B6C (space group R-3m), Ga substituting for C, 1 in 8
functional: DFT (r2SCAN)
cell length a: 5.549 Å
cell length c: 12.28 Å
average nearest-neighbor distance at the 3-coordinate dopant site: 2.077 Å
per-atom volume change ΔV/V_0: 0.836 %

monoclinic V2IrTe6 (space group C2/m, no. 12), (0 1 0) facet, d_slab = 4.0 Å
functional: DFT (r2SCAN)
surface formation energy: 0.56 J m-2